Calculated properties

Cl<sub>6</sub>KPb<sub>2</sub>Rb in Amm2, no. 38
functional: r²SCAN+rVV10 shifted to the HSE06 gap
static refractive index n(0): 1.87
ε<sub>∞</sub>: 3.51
n at 589 nm: 1.95
zero-frequency electronic birefringence Δn(0): 0.039
Δn at 589 nm: 0.057
Abbe's number: 15

Cu<sub>2</sub>La<sub>2</sub>O<sub>2</sub>STe in P4mm, no. 99
functional: r²SCAN shifted to the HSE06 gap
static refractive index n(0): 2.63
ε<sub>∞</sub>: 6.90
n at 589 nm: 2.84
zero-frequency electronic birefringence Δn(0): 0.081
Δn at 589 nm: 0.140
direct-transition absorption onset at α = 1 × 10⁴ cm⁻¹: 2.44 eV